Calculated properties

| Compound | Space group | System | Functional | Remark | Result | lab value |
|---|---|---|---|---|---|---|
| AsCsZn | No. 187 | (11-20) facet, 10.6-Å-thick slab | PBEsol+D3 | - | valence band maximum below the vacuum level 3.25 eV | - |
| Hf2Rh5V | No. 55 | substitutional Zr on the Hf site, sublattice concentration 1/8 | r2SCAN+rVV10+SOC | - | DOS within ~0.4 eV of EF 0.655 states/eV per atom | - |
| As2NNi2Sr2 | No. 12 | - | PET-OMat-S (machine-learned potential) | without LO-TO splitting | highest-frequency Γ mode without LO–TO splitting 741 1/cm | - |
| BaGe2In4 | No. 136 | - | r²SCAN | - | lattice parameter a 9.141 Å; c-axis lattice parameter 4.535 Å | - |
| nickel germanate | No. 227 | substitutional Fe on the Ge site, sublattice concentration 1/4 | GGA-PBEsol | - | net spin magnetic moment per cell 20 Bohr magnetons; largest single-site spin moment (m_max) 3.477 Bohr magnetons | - |
| Ba3MoO6 | No. 12 | (010) facet, 6.0-Å-thick slab | HISS | doubtful: it includes the strain energy of another functional's geometry | E_surf 0.56 J/m² | - |
| Pd3NiSb8 | R-3 | - | HSE | - | DOS within ~0.4 eV of EF 0.268 states/eV per atom | - |
| Sr4Zn | No. 139 | neutral O at an interstitial site, Zn-rich environment, 25 atoms per supercell | r²SCAN | - | E_f -5.47 eV | - |
| Al3Ge2PtY3 | No. 189 | neutral O at an interstitial site, cell size N_atoms = 27 | r²SCAN | - | largest host-atom relaxation distance 0.449 Å | - |
| Br6ReTl2 | No. 12 | 2D sheet, layer number N = 1 | r2SCAN+rVV10 | not the ground state | cleaving energy 0.22 J/m² | - |
| Ru5Sc6 | No. 71 | - | GGA-PBEsol | - | E_form -0.44 eV/atom | - |
| niobium tetratelluride | No. 124 | - | r²SCAN | - | lattice parameter a 6.601 Å; c-axis lattice parameter 6.943 Å; density 6.623 g/cc; mean NN distance 2.901 Å; shortest interatomic distance d_min 2.901 Å | a = 6.499, c = 6.837 Å (subcell of superstructure) |
| NSSc4 | No. 12 | (010) facet, 10.0-Å-thick slab | HSE | - | calculated band gap 0.00 eV | - |
| AsIn4P2Sb | No. 156 | (11-20) facet, 6.4-Å-thick slab | r²SCAN | - | valence band maximum below the vacuum level 5.33 eV | - |
| Ba2Pt4InSn | P-3m1 | neutral Pt vacancy (next to 3 In and 3 Pt), 32-atom cell, from the pure elements | HSE | doubtful: it includes the strain energy of another functional's geometry | E_f 0.97 eV | - |
| Al2Ni3Sr | No. 191 | substitutional Ge on the Al site, sublattice concentration 1/12 | GGA-PBEsol | - | DOS within ~0.4 eV of EF 0.465 states/eV per atom | - |
| CHf2In2Ti4 | No. 139 | (101) facet, 4.9-Å-thick slab | GGA-PBEsol | - | DOS within ~0.2 eV of EF 1.392 states/eV per atom | - |
| Ba3Pt4Sn4 | No. 121 | substitutional La on the Ba site, sublattice concentration 1/9 | r²SCAN | - | DOS within ~0.4 eV of EF 0.584 states/eV per atom | - |
| BaPd2Ag4 | I4/mmm | - | SevenNet-l3i5 (machine-learned potential) | - | cell volume per atom 20.8 A^3/atom | - |
| Mn2AuS4 | Fd-3m | Bi substituting for Au, 1 in 4 | r²SCAN | doubtful: it includes the strain energy of another functional's geometry | ΔE_sub 1.41 eV | - |
| Pb2STe | No. 2 | - | r²SCAN | - | lattice parameter a 4.412 Å; cell length b 7.601 Å; c-axis lattice parameter 7.705 Å | - |
| MoTe8V2W | No. 156 | neutral vanadium vacancy defect (site 1 of 2), 48-atom supercell, referenced to the pure elements | r²SCAN | doubtful: it includes the strain energy of another functional's geometry | E_f 2.77 eV | - |
| Al3Hf2W | No. 166 | substitutional Si on the Al site, sublattice concentration 1/12 | GGA-PBEsol | - | ΔE_sub -0.38 eV | - |
| Mo2O6W | No. 136 | (100) facet, 4.9-Å-thick slab | HSE03 | - | calculated band gap 0.00 eV | - |
| wolframite-type nickel molybdate | - | substitutional Au on the Mo site, sublattice concentration 1/4 | r2SCAN+rVV10 | not the ground state | net spin magnetic moment per cell 7 Bohr magnetons; largest single-site spin moment (m_max) 1.605 Bohr magnetons | - |
| LaAgCdP2 | P3m1 | neutral P vacancy (next to 3 Ag, 1 Cd and 3 La), 45-atom cell | r2SCAN0 | - | calculated largest spacing between adjacent energy levels near the Fermi level 1.129 eV; largest single-site spin moment (m_max) 0.082 Bohr magnetons | - |
| GaSiZr4 | - | thin (101)-oriented layer, around 8 Å in thickness, indices relative to the ordered structure's axes | GGA-PBEsol | - | DOS within ~0.2 eV of EF 0.944 states/eV per atom | - |
| Hf2S4Se2Zr | No. 5 | 2D sheet, number of layers: 3 | r2SCAN+D3(BJ) | - | valence band maximum below the vacuum level 6.39 eV | - |
| As2CaCu2 | No. 129 | (100) facet, 8.2-Å-thick slab | r2SCAN-L | - | work function Φ 4.23 eV | - |
| strontium orthosilicate | No. 70 | (010) facet, 7.6-Å-thick slab | MACE-MPA-0 (machine-learned potential) | - | E_surf 1.19 J/m² | - |
| Pd2Te3 | No. 164 | neutral Pd vacancy defect (7-fold site), Te-rich environment, 30 atoms per supercell | r²SCAN | - | E_f 0.29 eV | - |
| A15 InNb3 | - | - | SG4 | - | DOS within ~0.4 eV of EF 1.347 states/eV per atom | - |